DFT results

missing Si atom near the interface of SiO₂ on the polar faces of 4H-SiC, 0.7 Å into the 4H-SiC from its (0001) silicon-face interface with SiO₂ (interface 1) | TASK (remark: one site in one model; the defect moves or rebonds away from this site; includes a wider rearrangement of the stack; the same calculation in HSE06 missed its lab check) | thermodynamic charge-state transition energy (+2/+1) measured from the valence band top of 4H-SiC 0.52 eV | thermodynamic charge-state transition energy (+1/0) measured from the valence band top of 4H-SiC 1.98 eV | thermodynamic charge-state transition energy (+1/-2) measured from the valence band top of 4H-SiC 1.68 eV | thermodynamic charge-state transition energy (0/-2) measured from the valence band top of 4H-SiC 1.53 eV